With r2SCAN-L, we obtain for Al<sub>8</sub>Ni<sub>4</sub>RhCo [P2/m, No. 10] (remark: doubtful: it includes the strain energy of another functional's geometry) an energy of mixing from CoNi2Al4 and RhNi2Al4 in the R-3m structure of 2.116 meV/atom.